Simulation summary

We ran r2SCAN, from the optical spectrum on Cu2LiGe [Fm-3m, No. 225] and found that its free-carrier plasma frequency ωp is 7.70 eV. We ran r²SCAN on wollastonite (CaSiO3) [P-1] and found that its εs is 7.0. Measurements on it find a static permittivity of 6.17 (wollastonite, 293 K). We ran PBE on BePtSi [Pnma, No. 62] and found that its calculated density is 9.57 g/cm³, its decomposition energy (negative if stable) is 21 meV/atom, its crystal binding energy relative to isolated atoms is 5.13 eV atom⁻¹ and its DOS at the Fermi level is 0.20 per eV per atom. We ran r²SCAN on ordered LiBa0.75Ca0.25As [P63/mmc, No. 194] and found that its calculated density is 4.18 g/cm³, its decomposition energy (negative if stable) is 34 meV/atom and its crystal binding energy relative to isolated atoms is 3.33 eV atom⁻¹. When ScHoB4 [Pmmm, No. 47] is calculated with r²SCAN, the electrical resistivity at 300 K is 13.7 uOhm cm. We ran HSE06 on BaTeO3 [P21/m] and found that its εs is 15.8. Measurements on BaTeO3 (phase not stated) find a static permittivity of 10 (ceramic, microwave frequency). We ran HSE06 on Sb4O5 [I-4m2] and found that its calculated smallest valence-to-conduction band separation at the same k-point is 3.08 eV. When InMnKAs2 [P3m1, No. 156] is calculated with r²SCAN, the largest local moment is 4.20 Bohr magnetons, the spontaneous magnetization is 0.00 T and the E(lowest non-FM order) − E(FM) is -96.5 meV per magnetic atom. We ran derived from a calculation of masses (PBEsol's bands fitted to HSE06's, with spin-orbit coupling) on InAlTe3 [Cc] and found that its limited conduction-band DOS effective mass from HSE06 is 0.51 m0. We ran r2SCAN+rVV10 on P4O7S [Pmc21, No. 26] and found that its atomic volume is 13.9 Å³ per atom. We ran r²SCAN on Li2SiF6 [P-31m] and found that its ε_inf is 2.00, its min. optical phonon freq. is 166 cm^-1, its highest Γ-point phonon frequency including LO–TO splitting is 843 cm^-1 and its inverse effective dielectric constant (1/ε∞ − 1/ε_0) is 0.354. We ran PBE on Re2Co [P63/mmc] and found that its net spin moment is 0.00 Bohr magnetons per atom.